Simulation summary

| Crystal | Symmetry | Functional | Result |
|---|---|---|---|
| KAu4 | Cmcm | r2SCAN meta-GGA | computed energy band gap 0.00 eV |
| chromic fluoride | Fd-3m | constrained RPA (on PBEsol's bands without spin) | partially screened Coulomb interaction U of the frontier d bands (cRPA) 4.6 eV; Hund's exchange JH of the frontier d bands from constrained RPA 0.49 eV; U_cRPA/W for the frontier d states 4.34; energy needed to transfer an electron from one ion to another, normalized by its orbitals' broadening from hopping 5.22 |